Calculated properties

At the DFT (r2SCAN) level, the bound O–vacancy pair, with the vacancy on the Hf site, in HfB2 [P6/mmm] (O coordinated by 1 B) shows an energy quantum of the softest of the three localised oxygen vibrations with the host held fixed of 57 meV, an energy quantum of the second-highest of the three localised oxygen vibrations with the host held fixed of 58 meV and a vibrational quantum hν of O in a rigid host (stiffest of three modes) of 83 meV.
According to DFT (r2SCAN), the bound O–vacancy pair, with the vacancy on the N site, in Nb2N [P-31m] (most stable of the nonequivalent N vacancy sites, O neighboring 6 Nb) has an energy quantum of the softest of the three localised oxygen vibrations with the host held fixed of 52 meV, an energy quantum of the second-highest of the three localised oxygen vibrations with the host held fixed of 56 meV and a vibrational quantum hν of O in a rigid host (stiffest of three modes) of 56 meV.